Computed values

r2SCAN+rVV10 predicts that the band of the bend of OH bonded to Hf and Mo (mixed with the bend of OH bonded to two Hf; one mode per cell) at the reacting site after the step O-H* + MoO2Cl2 → O-MoO2Cl* + HCl on amorphous HfO2 with 6.7 OH per nm² (1.2 nm² cell) (remark: one small patch, and a learned potential made the glass; the product may have lower forms) has a fraction of the band's vibrational character from the assigned motion of 58 %.

r2SCAN+rVV10 predicts that the band of the bend of OH bonded to two Zn (mixed with the W-F stretch of F bonded to W; the lower in wavenumber of 2 such; one mode per cell) at the reacting site before the step O-H* + O-WF5* → (O)2WF4* + HF (earlier: WF6 binds at O-H and loses F as HF) on amorphous InGaZnO4 with 6.9 OH per nm² (1.2 nm² cell) (remark: one small patch, and a learned potential made the glass) has a fraction of the band's vibrational character from the assigned motion of 42 %.

r2SCAN+rVV10 predicts that the band of the skeletal bend at C bonded to O, Ru and W (mixed with the skeletal bend at W bonded to four C and four Ru; the lower in wavenumber of 2 such; one mode per cell) at the reacting site after the step W(CO)5* → W(CO)4* + CO* (earlier: W(CO)6 dissociates at its bond to CO) on bare Ru(0001) (1.0 nm² cell) (remark: the product may have lower forms) has a fraction of the band's vibrational character from the assigned motion of 40 %.

r2SCAN+rVV10 predicts that the band of the skeletal bend at CH bonded to two C and O (mixed with the skeletal bend at Hf bonded to five O; rock of CH3 bonded to C; the higher in wavenumber of 2 such; 4 modes per cell) at the reacting site after the step O-H* + Hf(OiPr)4 → O-Hf(OiPr)3* + iPrOH on Q³ α-cristobalite SiO$_{2}$(101) surface (4.9 SiOH nm⁻²) (1.6 nm² cell) (remark: the product may have lower forms) has a fraction of the band's vibrational character from the assigned motion of 33 %.

r2SCAN+rVV10 predicts that the band of the rock of NH2 bonded to Si (the higher in wavenumber of 2 such; one mode per cell) at the reacting site after the step N-H* + Hf(NMe2)4 → N-Hf(NMe2)3* + HNMe2 on amorphous Si3N4 with 4.3 NH2 and 4.3 NH per nm² (1.2 nm² cell) (remark: one small patch, and a learned potential made the glass; the product may have lower forms) has a fraction of the band's vibrational character from the assigned motion of 79 %.

r2SCAN+rVV10 gives the band of the rock of CH3 bonded to Si (mixed with the antisymmetric Si-C stretch of CH3 bonded to Si; the 3rd highest in wavenumber of 3 such; 2 modes per cell) at the reacting site after the step S-H* + SiMe3(NMe2) → S-SiMe3* + HNMe2 on zinc-blende ZnS(110), with one H2S for each top Zn, a third of them split into SH and H (1.2 nm² cell) (remark: the product may have lower forms) a fraction of the band's vibrational character from the assigned motion of 75 %.

r2SCAN+rVV10 gives the band of the rock of CH3 bonded to Ga and Mo (the lower in wavenumber of 2 such; one mode per cell) at the reacting site after the step GaMe3 → GaMe2* + Me* on bare molybdenum (110) substrate (1.1 nm² cell) (remark: the product may have lower forms) a fraction of the band's vibrational character from the assigned motion of 75 %.

r2SCAN+rVV10 predicts that the band of the Hf-Cl stretch of Cl bonded to Hf (the lower in wavenumber of 2 such; one mode per cell) at the reacting site after the step N-H* + HfCl4 → N-HfCl3* + HCl on Si(100)-(2×1):H,NH$_{2}$ (one of each per dimer, NH$_{2}$ at the same end of every dimer in a row) (1.2 nm² cell) (remark: the product may have lower forms; less sure, as it couples to atoms that were held) has a fraction of the band's vibrational character from the assigned motion of 70 %.